{"formula": "B2NP", "sg": "R3m", "case": "+2% biaxial strain in the (0001) plane, other dimensions held", "xc": "GFN1-xTB (tight binding)", "remark": "without LO-TO splitting", "maximum zone-center phonon frequency (no LO-TO splitting) [1/cm]": 930}
{"formula": "In₄Se₃S", "sg": "P3m1", "xc": "PET-OMAD-S+D3(BJ) (machine-learned potential)", "remark": "without LO-TO splitting", "maximum zone-center phonon frequency (no LO-TO splitting) [1/cm]": 270}